Computed values

compound  space group  functional  result
Sr2MnTiO6  P4/mmm, no. 123  r2SCAN+U  Bader volume averaged over Sr sites 15.0 Å³; Bader volume averaged over Mn sites 6.6 Å³; Bader volume averaged over Ti sites 6.5 Å³; Bader volume averaged over O sites 11.9 Å³
Cu2CdGeS4  I-42m, no. 121  r²SCAN  Bader volume averaged over Cu sites 13.9 Å³; Bader volume averaged over Cd sites 19.5 Å³; Bader volume averaged over Ge sites 13.4 Å³; Bader volume averaged over S sites 24.3 Å³
ZrSeS  P21/m, no. 11  r2SCAN+rVV10  Bader volume averaged over Zr sites 12.8 Å³; Bader volume averaged over Se sites 31.5 Å³; Bader volume averaged over S sites 28.9 Å³
La4Cu3Au  Pmm2, no. 25  r²SCAN  Bader volume averaged over La sites 25.7 Å³; Bader volume averaged over Cu sites 24.3 Å³; Bader volume averaged over Au sites 30.8 Å³
LaSmNBr3  C2/m  r2SCAN+rVV10  Bader volume averaged over La sites 21.0 Å³; Bader volume averaged over Sm sites 17.9 Å³; Bader volume averaged over N sites 18.2 Å³; Bader volume averaged over Br sites 35.9 Å³
RbAg2ZnF5  Immm, no. 71  r²SCAN  Bader volume averaged over Rb sites 23.7 Å³; Bader volume averaged over Ag sites 19.9 Å³; Bader volume averaged over Zn sites 8.1 Å³; Bader volume averaged over F sites 13.0 Å³
ordered Cs1.5K0.5AuAs  Pm, no. 6  r2SCAN+rVV10  Bader volume averaged over Cs sites 37.0 Å³; Bader volume averaged over K sites 23.9 Å³; Bader volume averaged over Au sites 31.7 Å³; Bader volume averaged over As sites 37.1 Å³
Fe6Co  R-3  r²SCAN  Bader volume averaged over Fe sites 11.5 Å³; Bader volume averaged over Co sites 11.9 Å³
ZnSiTeO6  P-31c, no. 163  r²SCAN  Bader volume averaged over Zn sites 9.2 Å³; Bader volume averaged over Si sites 2.5 Å³; Bader volume averaged over Te sites 8.4 Å³; Bader volume averaged over O sites 12.0 Å³
NaTlMgBr6  P-31c, no. 163  r2SCAN+rVV10  Bader volume averaged over Na sites 9.8 Å³; Bader volume averaged over Tl sites 19.4 Å³; Bader volume averaged over Mg sites 5.9 Å³; Bader volume averaged over Br sites 38.0 Å³
Zr3Se  I-4, no. 82  r²SCAN  Bader volume averaged over Zr sites 19.8 Å³; Bader volume averaged over Se sites 23.6 Å³
SrMgPdSn2  P4/nmm, no. 129  r²SCAN  Bader volume averaged over Sr sites 20.6 Å³; Bader volume averaged over Mg sites 8.6 Å³; Bader volume averaged over Pd sites 24.9 Å³; Bader volume averaged over Sn sites 36.4 Å³
YZr4N6  Cmcm, no. 63  r²SCAN  Bader volume averaged over Y sites 12.8 Å³; Bader volume averaged over Zr sites 11.0 Å³; Bader volume averaged over N sites 13.9 Å³
(C12H14N2)Cl2  P-1, no. 2  r2SCAN+rVV10  Bader volume averaged over C sites 9.8 Å³; Bader volume averaged over H sites 5.4 Å³; Bader volume averaged over N sites 13.3 Å³; Bader volume averaged over Cl sites 34.8 Å³
Ni19Si12  C2, no. 5  r²SCAN  Bader volume averaged over Ni sites 11.2 Å³; Bader volume averaged over Si sites 11.7 Å³
Hf3Ir2PdAl3  P-62m, no. 189  r²SCAN  Bader volume averaged over Hf sites 13.4 Å³; Bader volume averaged over Ir sites 28.9 Å³; Bader volume averaged over Pd sites 28.4 Å³; Bader volume averaged over Al sites 8.9 Å³
LaRh2In  P4/mmm  r²SCAN  Bader volume averaged over La sites 18.5 Å³; Bader volume averaged over Rh sites 20.3 Å³; Bader volume averaged over In sites 18.5 Å³
Ni3RhAs8  P2/m  r²SCAN  Bader volume averaged over Ni sites 11.6 Å³; Bader volume averaged over Rh sites 16.2 Å³; Bader volume averaged over As sites 18.6 Å³
CrRhAs  P-62m, no. 189  r²SCAN  Bader volume averaged over Cr sites 11.3 Å³; Bader volume averaged over Rh sites 16.7 Å³; Bader volume averaged over As sites 16.8 Å³
ordered ZrAs0.2P0.8  Immm, no. 71  r²SCAN  Bader volume averaged over Zr sites 13.7 Å³; Bader volume averaged over As sites 25.2 Å³; Bader volume averaged over P sites 23.7 Å³
MoNi2Rh  Pmm2  r²SCAN  Bader volume averaged over Mo sites 12.8 Å³; Bader volume averaged over Ni sites 11.3 Å³; Bader volume averaged over Rh sites 14.7 Å³
Ni2IrTe6  P-31m, no. 162  r2SCAN+rVV10  Bader volume averaged over Ni sites 12.7 Å³; Bader volume averaged over Ir sites 20.3 Å³; Bader volume averaged over Te sites 27.6 Å³
Zn3MnS4  P-43m, no. 215  r²SCAN  Bader volume averaged over Zn sites 13.2 Å³; Bader volume averaged over Mn sites 13.9 Å³; Bader volume averaged over S sites 26.9 Å³
Li2BaCl4  I-42d, no. 122  r2SCAN+rVV10  Bader volume averaged over Li sites 3.7 Å³; Bader volume averaged over Ba sites 25.8 Å³; Bader volume averaged over Cl sites 35.1 Å³
Rh4In3Ga  P4/mmm  r²SCAN  Bader volume averaged over Rh sites 17.5 Å³; Bader volume averaged over In sites 14.8 Å³; Bader volume averaged over Ga sites 11.2 Å³
Na3AcPu2S6  C2/m, no. 12  r²SCAN  Bader volume averaged over Na sites 9.8 Å³; Bader volume averaged over Ac sites 24.4 Å³; Bader volume averaged over Pu sites 20.8 Å³; Bader volume averaged over S sites 34.3 Å³
Mn8PoO16  P-1, no. 2  r2SCAN+U  Bader volume averaged over Mn sites 7.0 Å³; Bader volume averaged over Po sites 30.4 Å³; Bader volume averaged over O sites 12.0 Å³
LiCrAl6  P4/mmm  r²SCAN  Bader volume averaged over Li sites 3.2 Å³; Bader volume averaged over Cr sites 15.2 Å³; Bader volume averaged over Al sites 17.2 Å³
Ca3Mg3In2Ga  P-62m  r²SCAN  Bader volume averaged over Ca sites 15.9 Å³; Bader volume averaged over Mg sites 11.3 Å³; Bader volume averaged over In sites 52.0 Å³; Bader volume averaged over Ga sites 51.0 Å³
Tm4Os7Ge6  Im-3m, no. 229  r²SCAN  Bader volume averaged over Tm sites 13.2 Å³; Bader volume averaged over Os sites 19.3 Å³; Bader volume averaged over Ge sites 15.9 Å³
Ba3Pd4Ge4  Immm, no. 71  r²SCAN  Bader volume averaged over Ba sites 26.1 Å³; Bader volume averaged over Pd sites 23.7 Å³; Bader volume averaged over Ge sites 22.5 Å³
MnScGaS4  Pnma  r²SCAN  Bader volume averaged over Mn sites 11.5 Å³; Bader volume averaged over Sc sites 10.4 Å³; Bader volume averaged over Ga sites 12.4 Å³; Bader volume averaged over S sites 27.5 Å³